Calculated properties

| Crystal | System | Method | Remark | ¹⁷O quadrupole coupling constant (C_Q) [MHz] | EFG tensor asymmetry |
|---|---|---|---|---|---|
| amorphous InGaZnO4 of low density (5.24 g/cm³) | O atom (bonded to 1 In, 1 Ga and 1 Zn; 3.65 Å from the defect) at an O vacancy (charge +2; the missing O was bonded to 2 Ga and 1 Zn; nearest metals Zn at 2.8 Å, Ga at 3.0 Å, Ga at 3.1 Å, Ga at 3.1 Å and Zn at 3.1 Å) | r2SCAN | such values missed their lab check; a learned potential made the glass; includes a lasting rearrangement of the glass | 6.31 | 0.13 |